With DFT (PBEsol), we obtain for a neutral missing phosphorus atom in Al₂Ga₂N₃P [P3m1] (32-atom simulation cell) an average DOS within approximately ±0.4 eV of the Fermi level of 0.115 states/eV per atom. With DFT (PBE), we obtain for a neutral missing titanium atom (site 2 of 3) in Al₂NbTi₃C₂ [P3m1] (32-atom simulation cell) (remark: doubtful) an average DOS within approximately ±0.4 eV of the Fermi level of 0.549 states/eV per atom. Calculations on a neutral missing vanadium atom in MoVB₄ [Pmmm] (24-atom simulation cell) with DFT (PBEsol) yield an average DOS within approximately ±0.4 eV of the Fermi level of 0.358 states/eV per atom. With GFN1-xTB (tight binding), we obtain for a neutral missing carbon atom (site 3 of 4) in MoSi₃C₄ [P3m1] (32-atom simulation cell) an average DOS within approximately ±0.4 eV of the Fermi level of 0.359 states/eV per atom. With rev-vdW-DF2, we obtain for a neutral missing carbon atom in NbScC₂ [R3̄m] (in-plane biaxial strain of -0.5%, (0001) orientation (pseudocubic {111}), 28-atom simulation cell) an average DOS within approximately ±0.4 eV of the Fermi level of 0.241 states/eV per atom. Calculations on Al substituting for Pb in Pd6ZnPb [P4/mmm] (1 in 4) with r2SCAN meta-GGA yield an average DOS within approximately ±0.4 eV of the Fermi level of 0.757 states/eV per atom. With r2SCAN meta-GGA, we obtain for Ta substituting for Nb in TiNbCo6 [P4/mmm] (1 in 4) an average DOS within approximately ±0.4 eV of the Fermi level of 1.019 states/eV per atom. Calculations on cubic tantalum carbide with DFT (PBE) (remark: doubtful) yield an average DOS within approximately ±0.4 eV of the Fermi level of 0.299 states/eV per atom.